Computed values

## PdSb2(110)/NiSb(10-10)
r2SCAN+rVV10 results
work of separation: 1.46 J/m²
shortest distance across: 2.50 Å
contact potential: -0.01 eV

## B replacing Ge or Si at the interface between Ge and the Si(110) substrate, 1.59×10¹⁴ cm⁻²
DFT (r2SCAN) results
energy relative to the main interface site (in place of Si, in the interior of Si): 0.40 eV
energy relative to the main interface site (in place of Si, in the fifth atomic layer of Si): 0.37 eV
energy relative to the main interface site (in place of Si, in the third atomic layer of Si): 0.28 eV
energy relative to the main interface site (in place of Si, in the second atomic layer of Si): 0.17 eV
energy relative to the main interface site (in place of Si, in the first atomic layer of Si): 0.08 eV
energy relative to the main interface site (in place of Ge, in the first atomic layer of Ge): 0.06 eV

## P-4m2 AlInAs2(100) [zincblende (110)] on P-4m2 InGaAs2(100) [zincblende (110)]
r2SCAN+rVV10 with dielectric-dependent hybrid r2SCAN band edges results
remark: not checked against measurements
valence offset (film less substrate): -0.33 eV
conduction offset (film less substrate): 0.68 eV

## largely disordered Tl3Nb deposited on a-Al2O3
DFT (r2SCAN) results
remark: a learned potential made the glass; this method failed its lab check
effective work function: 3.975 eV